Formula & Case & Functional & Remark & Gain in potential energy (at 1.3 fs) [eV] & Gain in potential energy (at 24 fs) [eV] & Gain in potential energy (at 44.4 fs) [eV] & Gain in potential energy (at 64.9 fs) [eV] & Gain in potential energy (at 86.4 fs) [eV] & Gain in potential energy (at 118.6 fs) [eV] \\
\hline
bare (111) face of Pt & one impact of a neutral 6.8 eV Xe atom, incident axis tilted 30° from the surface normal, two top-layer Pt atoms 0.85 and 1.93 Å off axis, slab T = 0 K, depth from the top host atom (+ below, − above) & r²SCAN molecular dynamics & one trajectory, not a mean & -0.06 & -0.11 & -0.12 & 0.16 & 1.41 & 3.88 \\